{"compound": "orthorhombic Ga5NAs4", "space_group": "Imm2", "method": "r²SCAN+SOC", "density of states within about 0.4 eV of the Fermi level [states/eV per atom]": 0.021}
{"compound": "ZrPd2Au", "space_group": "I4/mmm", "system": "Cu substituting for Pd, 1 in 16", "method": "HISS", "density of states within about 0.4 eV of the Fermi level [states/eV per atom]": 0.264}
{"compound": "triclinic SnGe4Si", "space_group": "P1", "system": "V(Sn)⁰ (next to 4 Ge), cell size N_atoms = 24", "method": "LDA", "density of states within about 0.4 eV of the Fermi level [states/eV per atom]": 0.176}
{"compound": "hP16-WB3", "method": "r²SCAN", "density of states within about 0.4 eV of the Fermi level [states/eV per atom]": 0.084}
{"compound": "orthorhombic Mn2Pd5Sb", "space_group": "Pbam", "system": "Sb(Mn)⁰, cell size N_atoms = 32", "method": "r²SCAN", "density of states within about 0.4 eV of the Fermi level [states/eV per atom]": 0.401, "spin polarisation near the Fermi level [%]": -0.31, "net spin moment of the cell [μB]": 4.822, "largest spin moment on one atom [μB]": 4.218}
{"compound": "tetragonal TiTaMo2", "space_group": "P4/mmm", "system": "Nb(Ta), 1/8 substitution", "method": "r²SCAN+SOC", "density of states within about 0.4 eV of the Fermi level [states/eV per atom]": 1.169}
{"compound": "monoclinic W2Ga2Al7", "space_group": "C2/m", "method": "optB86b-vdW", "density of states within about 0.4 eV of the Fermi level [states/eV per atom]": 0.371}
{"compound": "rhombohedral YPt4GaAl2", "space_group": "R-3m", "system": "Al(Ga)⁰, cell size N_atoms = 32", "method": "HSE06", "density of states within about 0.4 eV of the Fermi level [states/eV per atom]": 0.206}
{"compound": "trigonal TiMo3S2Te6", "space_group": "P3m1", "system": "Mo(Te)⁰ (site 4 of 6), cell size N_atoms = 36", "method": "LDA", "density of states within about 0.4 eV of the Fermi level [states/eV per atom]": 0.486}
{"compound": "tetragonal Mg5Rh4Pt", "space_group": "P4/mmm", "method": "PBEsol", "density of states within about 0.4 eV of the Fermi level [states/eV per atom]": 0.616}
{"compound": "orthorhombic BaAg2Sb2", "space_group": "Cmme", "system": "Ca(Ba), 1/6 substitution", "method": "WC", "density of states within about 0.4 eV of the Fermi level [states/eV per atom]": 0.298}
{"compound": "skutterudite RhP3", "system": "Ag(Rh), 1/8 substitution", "method": "OFR2", "density of states within about 0.4 eV of the Fermi level [states/eV per atom]": 0.184}